Computed values

Y3NiIn2Al3 (P-62m) | HSE | density of states within about 0.2 eV of the Fermi level: 0.244 states/eV per atom
TiMo3CN3 (P3m1) | r²SCAN+SOC (remark: doubtful: the average over energy may be far from the value at the Fermi level itself, and can even change the other way) | density of states within about 0.2 eV of the Fermi level: 0.410 states/eV per atom
WNi4 (I4/m), -2.4% uniaxial strain along [110] | GGA-PBEsol | density of states within about 0.2 eV of the Fermi level: 0.944 states/eV per atom | energy relative to the unstrained cell: 5.212 meV/atom | uniaxial stress, positive in tension: -5.929 GPa
RuPtO4 (Cmmm), at 2 GPa | GGA-PBEsol | density of states within about 0.2 eV of the Fermi level: 0.623 states/eV per atom
SbTe5 (P2/m), +2% isotropic strain within the (001) plane | HSEsol (remark: doubtful: the k-mesh, or the interpolation on it, may be too coarse) | density of states within about 0.2 eV of the Fermi level: 0.329 states/eV per atom
Cu2Sb (Fm-3m) | OFR2 | density of states within about 0.2 eV of the Fermi level: 0.368 states/eV per atom | mean Fermi velocity: 9.143 10⁵ m/s
TaCuIrAl (Pmmm) | r²SCAN | density of states within about 0.2 eV of the Fermi level: 0.483 states/eV per atom | mean Fermi velocity: 5.680 10⁵ m/s
Ti2Rh2Co3Ni (Fmmm), +2.4% uniaxial strain along [001], other dimensions held | r²SCAN | density of states within about 0.2 eV of the Fermi level: 0.936 states/eV per atom | energy relative to the unstrained cell: 7.346 meV/atom | uniaxial stress, positive in tension: 7.848 GPa
NiAl (P213) | r²SCAN | density of states within about 0.2 eV of the Fermi level: 0.331 states/eV per atom
AuZn5 (P-62m), -1.5% isotropic strain within the (0001) plane | PBEsol+SOC | density of states within about 0.2 eV of the Fermi level: 0.214 states/eV per atom
ZrAu6Al (P4/mmm) | GGA-PBEsol | density of states within about 0.2 eV of the Fermi level: 0.575 states/eV per atom
CaAg4P2 (Cmmm), +1.6% biaxial strain parallel to (001), zero out-of-plane strain | LDA | density of states within about 0.2 eV of the Fermi level: 0.276 states/eV per atom
Cu2IrAg (Pmmm) | HSE | density of states within about 0.2 eV of the Fermi level: 0.567 states/eV per atom | mean Fermi velocity: 5.365 10⁵ m/s
VRuCoSi3 (R3m), +2% biaxial strain in the (0001) plane, other dimensions held | GGA-PBEsol | density of states within about 0.2 eV of the Fermi level: 0.841 states/eV per atom | energy relative to the unstrained cell: 14.22 meV/atom | mean in-plane stress, positive in tension: 7.565 GPa
TaPd (P4/nmm), +3% biaxial strain in the (001) plane | HISS | density of states within about 0.2 eV of the Fermi level: 0.331 states/eV per atom | mean Fermi velocity: 6.487 10⁵ m/s | energy relative to the unstrained cell: 29.65 meV/atom | mean in-plane stress, positive in tension: 9.532 GPa
Y2SiAlC (P4/mmm), in the Y2GaAlC lattice | r²SCAN | density of states within about 0.2 eV of the Fermi level: 0.459 states/eV per atom
MoTeS4 (P2/m), +3% isotropic strain within the (100) plane | PBEsol+SOC | density of states within about 0.2 eV of the Fermi level: 0.350 states/eV per atom | largest spin moment on one atom: 1.662 μB | largest orbital moment on one atom, in size: 0.054 μB
ordered ZrIn0.5Ga0.5 (P4/mmm) | LDA | density of states within about 0.2 eV of the Fermi level: 0.707 states/eV per atom | mean Fermi velocity: 4.059 10⁵ m/s
TaP (Cmcm) | GGA-PBEsol | density of states within about 0.2 eV of the Fermi level: 0.465 states/eV per atom | mean Fermi velocity: 4.589 10⁵ m/s
Zr2Nb2VN5 (P3m1), on the lattice of Ta2Nb2VN5 | GGA-PBEsol | density of states within about 0.2 eV of the Fermi level: 0.326 states/eV per atom
W2NbAl (P42/mmc) | r²SCAN (remark: doubtful) | density of states within about 0.2 eV of the Fermi level: 0.443 states/eV per atom
La2Ni2Sn (Immm) | optB88-vdW | density of states within about 0.2 eV of the Fermi level: 0.615 states/eV per atom
Co2AlSi (Fm-3m), +0.8% isotropic strain within the (110) plane | vdW-DF2 | density of states within about 0.2 eV of the Fermi level: 0.341 states/eV per atom | mean Fermi velocity: 5.427 10⁵ m/s | spin polarisation near the Fermi level: 48.70 % | largest spin moment on one atom: 0.625 μB | energy relative to the unstrained cell: 1.366 meV/atom | mean in-plane stress, positive in tension: 2.322 GPa
HfV3P2 (I4mm), -0.75% isotropic strain within the (110) plane | HSE | density of states within about 0.2 eV of the Fermi level: 0.467 states/eV per atom | energy relative to the unstrained cell: 2.443 meV/atom | mean in-plane stress, positive in tension: -3.887 GPa
La3GaC (Pm-3m), in the Gd3GaC lattice | GGA-PBEsol | density of states within about 0.2 eV of the Fermi level: 0.748 states/eV per atom
BaSn2Ge2 (I4/mmm) | HISS+SOC | density of states within about 0.2 eV of the Fermi level: 0.314 states/eV per atom
WPt3 (Pm-3m) | AM05 | density of states within about 0.2 eV of the Fermi level: 1.591 states/eV per atom | mean Fermi velocity: 2.891 10⁵ m/s
SrPdAu4 (P-6m2) | GGA-PBEsol | density of states within about 0.2 eV of the Fermi level: 0.264 states/eV per atom | shear modulus (Hill average): 44.55 GPa | Young's modulus (Hill average): 118.8 GPa | elastic constant C11: 170.2 GPa | elastic constant C12: 83.49 GPa | elastic constant C13: 87.45 GPa
Ti7Ir (Pm-3) | optB88-vdW | density of states within about 0.2 eV of the Fermi level: 1.836 states/eV per atom
B5N3As2 (Imm2) | LDA | density of states within about 0.2 eV of the Fermi level: 0.029 states/eV per atom
AgCo2Al3 (P4/mmm) | MS2 | density of states within about 0.2 eV of the Fermi level: 0.461 states/eV per atom
HfSn2Se6 (R-3), +3.6% uniaxial strain along [11-20], other dimensions held | vdW-DF-cx | density of states within about 0.2 eV of the Fermi level: 0.156 states/eV per atom